Computed values

binary-encounter-Bethe (BEB) theory on G0W0 levels//ωB97X-D3(BJ) predicts that gaseous IrI(CO)3 (name: tricarbonyliodoiridium) (remark: not checked against measurements) has a Maxwellian electron-impact ionization rate coefficient at Te = 2 eV of 1e-15 m³/s, a Maxwellian electron-impact ionization rate coefficient at Te = 3 eV of 6.6e-15 m³/s, a Maxwellian electron-impact ionization rate coefficient at Te = 5 eV of 3.5e-14 m³/s and a Maxwellian electron-impact ionization rate coefficient at Te = 10 eV of 1.6e-13 m³/s.
binary-encounter-Bethe (BEB) theory on G0W0 levels//ωB97X-D3(BJ) predicts that gaseous SnMe3I (name: iodotrimethyltin) (remark: not checked against measurements) has a Maxwellian electron-impact ionization rate coefficient at Te = 2 eV of 8.4e-16 m³/s, a Maxwellian electron-impact ionization rate coefficient at Te = 3 eV of 6e-15 m³/s, a Maxwellian electron-impact ionization rate coefficient at Te = 5 eV of 3.5e-14 m³/s and a Maxwellian electron-impact ionization rate coefficient at Te = 10 eV of 1.6e-13 m³/s.
binary-encounter-Bethe (BEB) theory on G0W0 levels//ωB97X-D3(BJ) gives gaseous ReO3(OMe) (name: methoxotrioxorhenium) (remark: not checked against measurements) a Maxwellian electron-impact ionization rate coefficient at Te = 2 eV of 1.2e-16 m³/s, a Maxwellian electron-impact ionization rate coefficient at Te = 3 eV of 1.4e-15 m³/s, a Maxwellian electron-impact ionization rate coefficient at Te = 5 eV of 1.2e-14 m³/s and a Maxwellian electron-impact ionization rate coefficient at Te = 10 eV of 7.3e-14 m³/s.
binary-encounter-Bethe (BEB) theory on G0W0 levels//ωB97X-D3(BJ) gives gaseous GaH3(OH2) (name: aquatrihydridogallium) (remark: not checked against measurements) a Maxwellian electron-impact ionization rate coefficient at Te = 2 eV of 2e-16 m³/s, a Maxwellian electron-impact ionization rate coefficient at Te = 3 eV of 1.6e-15 m³/s, a Maxwellian electron-impact ionization rate coefficient at Te = 5 eV of 1e-14 m³/s and a Maxwellian electron-impact ionization rate coefficient at Te = 10 eV of 5e-14 m³/s.